Ba2Pd6AuBi (space group R-3) by DFT (r2SCAN) -> elastic stiffness C11 126 GPa, elastic stiffness C12 65.1 GPa, elastic stiffness C13 63.1 GPa, elastic stiffness C33 115 GPa, elastic stiffness C44 9.7 GPa, elastic stiffness C14 -4.4 GPa